Computed values

amorphous SiO2 with 4.1 OH per nm², C atom (in C4H12NSi; bonded to 3 H and N; one of 2 alike) of the adsorbed product of the step O-H* + SiMe2(NMe2)2 → O-SiMe2(NMe2)* + HNMe2, coverage 0.69 per nm² by HSE06 ΔSCF on r2SCAN+rVV10 geometries (remark: not checked against measurements; one small patch, and a learned potential made the glass; the surface is metastable, as it has a lower form; the product may have lower forms) -> ΔEb(C 1s) vs. C bound to 3 H and one N in gaseous (CH3)2Si[N(CH3)2]2 0.22 eV
monoclinic hafnium oxide (space group P21/c), C–Mg complex (C_O–Mg_Hf), charge -2, on the O site with 3 Hf at 2.04 to 2.14 Å, atom: C with 1 O at 1.59 Å and 3 Hf at 2.15 to 2.33 Å, part of the defect by HSE06 ΔSCF on r2SCAN geometries (remark: such values missed their lab check) -> C 1s XPS chemical shift vs. interstitial C (q = +4) -10.23 eV